First-principles data

| Formula | System | Functional | Remark | Stable charge across the gap of 4H-SiC [e] |
|---|---|---|---|---|
| undercoordinated Si site (three C neighbors, one dangling bond) to which H has been added near the boundary between SiO<sub>2</sub> and 4H-SiC(1-100) | 0.4 Å from interface 2, 4H-SiC side | TASK | one site in one model; shallow levels aren't counted; a lower structure may be missing | 0.00 |